{"formula": "diamond-cubic Ge", "sg": "Fd-3m", "case": "Te on Ge's site, at the measured lattice, charge +2, atom: Ge with 3 Ge at 2.45 Å and 1 Te at 2.71 Å, 2.7 Å from the defect", "xc": "r2SCAN", "ground-state partial charge on germanium from Bader analysis [e]": 0.09, "Bader charge difference Δq of Ge (defective minus pristine crystal) [e]": 0.09}